{"compound": "W2Se3Te", "space_group": "P2/m", "system": "sheet, 2 layers", "method": "DFT (LDA)", "calculated E_g [eV]": 1.04}
{"compound": "Ti7VCN7", "space_group": "R3m, No. 160", "method": "r²SCAN+SOC", "average DOS within approximately ±0.4 eV of the Fermi level [states/eV per atom]": 0.430}
{"compound": "TiNbC2", "space_group": "P4/mmm, No. 123", "system": "Ti_{Nb}^{0} center, 32 atoms per supercell", "method": "DFT-PBEsol", "average DOS within approximately ±0.4 eV of the Fermi level [states/eV per atom]": 0.297}
{"compound": "Cd6Se4TeS", "space_group": "C222", "method": "PET-OMat-S (machine-learned potential)", "B_0 [GPa]": 44}
{"compound": "HgZn6Te7", "space_group": "P1, No. 1", "method": "DSH", "calculated largest energy gap near the Fermi level [eV]": 1.975, "calculated highest occupied to lowest unoccupied eigenvalue gap [eV]": 1.975}
{"compound": "LuSn2", "space_group": "Cmcm", "system": "(001) surface, 8.5 Å film", "method": "DFT-r2SCAN", "⟨d_NN⟩ [Å]": 3.008, "extent of the slab's atomic coordinates along the surface normal [Å]": 6.735, "min. internuclear distance [Å]": 2.954}
{"compound": "K4PtP2", "space_group": "R-3m", "system": "neutral Pt-on-P antisite, 28-atom cell, from the pure elements", "method": "DFT (LDA)", "remark": "doubtful: it includes the strain energy of another functional's geometry", "formation energy [eV]": 2.39}
{"compound": "Pt4Ag2Se7S", "space_group": "C2", "system": "close pair", "method": "DFT-HSE06", "remark": "doubtful: it includes the strain energy of another functional's geometry", "pairwise interaction energy ΔE_int (positive = repulsive) [eV]": -0.023}
{"compound": "TiSiC2", "space_group": "P-4m2, No. 115", "system": "P_{C} center, 6.25% P-doped", "method": "DFT-HSE06", "remark": "doubtful", "total spin moment per cell [Bohr magnetons]": 0.000, "max. atomic spin moment m_s [Bohr magnetons]": 0.000}
{"compound": "Ba2Cu2CoO2S2", "space_group": "I4/mmm, No. 139", "system": "V_{Co}^{0} center, 36 atoms per supercell", "method": "PBEsol+DMFT", "largest persistent d-electron local moment in the paramagnet [Bohr magnetons]": 2.546, "largest equal-time local magnetic moment of any d shell [Bohr magnetons]": 2.637}
{"compound": "Sn4PtS10", "space_group": "C2/m, No. 12", "system": "2D form, 1 ML", "method": "rev-vdW-DF2", "directionally averaged hole effective mass (harmonic mean) [mₑ]": 0.723}
{"compound": "chromium silicon telluride", "space_group": "R-3, No. 148", "system": "2D form, 1 ML", "method": "rev-vdW-DF2", "electron affinity (EA) [eV]": 4.70}
{"compound": "TaCo6Al5", "space_group": "Cmmm, No. 65", "system": "V_{Co}^{0} center (8-fold site), 36 atoms per supercell", "method": "DFT-PBEsol", "average outward breathing displacement of the defect's nearest neighbours [Å]": -0.067, "displacement d_max of the most displaced host atom [Å]": 0.099}
{"compound": "Nb7B6S", "space_group": "P-1, No. 2", "system": "far configuration", "method": "mBEEF", "remark": "doubtful: it includes the strain energy of another functional's geometry", "pairwise interaction energy ΔE_int (positive = repulsive) [eV]": 0.150}
{"compound": "La5NS4(110)", "space_group": "I4/mmm, No. 139", "system": "8.6 Å thick layer", "method": "DFT-PBEsol", "average DOS within approximately ±0.2 eV of the Fermi level [states/eV per atom]": 0.359}
{"compound": "Sr4SbTe2Cl(100)", "space_group": "I4/mmm, No. 139", "system": "13.0 Å thick layer", "method": "DFT-HSE06", "calculated direct band gap [eV]": 1.842}